Calculated properties

ωB97M-V//r²SCAN+rVV10 gives the reaction Al(acac)2* + F* + Sn(acac)2(g) → Al(acac)3* + SnF(acac)(g) at a top Al atom (originally bonded to 5 F) on (112̄0) face of alpha-AlF₃ (A = 1.39 nm² per surface cell) (remark: not checked against measurements; a state may be metastable) a reaction energy of the ligand's uptake of 0.04 eV. HSE06-D3(BJ)//r²SCAN+rVV10 gives the reaction Hf(CO)* + CO(g) → Hf(CO)2* at a top Hf atom (originally bonded to 5 F and 1 O) on amorphous HfO₂ film surface carrying 6.7 fluorine atoms per nm² (A = 1.19 nm² per surface cell) (remark: not checked against measurements; a state may be metastable; one patch of a glass that a learned potential made; the surface is metastable, as it has a lower form) a reaction energy of the ligand's uptake of 0.11 eV. RPBE//r²SCAN+rVV10 gives the reaction AlBr* + F* + HBr(g) → AlBr2* + HF(g) at a top Al atom (originally bonded to 3 O and 3 F) on fluorine-passivated α-Al₂O₃(0001) with 15.3 fluorine atoms per nm² (A = 1.37 nm² per surface cell) (remark: not checked against measurements; a state may be metastable) a reaction energy of the ligand's uptake of 2.00 eV.